DFT results

Q: What does r2SCAN give for an In atom (bonded to 6 O; 2.97 Å from the defect) at interstitial H (charge +1; as a hydroxyl; nearest metals Ga at 2.6 Å, Zn at 2.7 Å, In at 2.7 Å, In at 3.0 Å and In at 3.0 Å) in a-InGaZnO4 (cooling rate 270 K/ps) (remark: such values missed their lab check, which had only other elements; a learned potential made the glass; includes a lasting rearrangement of the glass)?
A: The quadrupole coupling C_Q of ¹¹⁵In is 134 MHz and the field-gradient asymmetry η is 0.69.